Si(001)-(2×1):H, reaction Si2H6(g) + H* → SiH3* + SiH4(g) (exchange with a surface group; the molecule's Si atom gives one of its own H atoms to the leaving group, and takes the surface's) at a surface Si atom, 2.36 nm² slab cell by rev-vdW-DF2//r²SCAN+rVV10 (remark: not checked against measurements) → E_a from the adsorbed state 1.76 eV, E_TS relative to separated reactants 1.41 eV, barrier for the back reaction of the adsorbed products 1.86 eV, maximum uphill energy along the full pathway through desorption, from any state to any later one 1.76 eV